Computed values

compound; space group; theory; N(EF) with SOC [per eV per atom]
GaZn6Au5; Cmmm; DFT-r2SCAN; 0.22
AuTi5N4; R-3m; DFT-r2SCAN; 0.62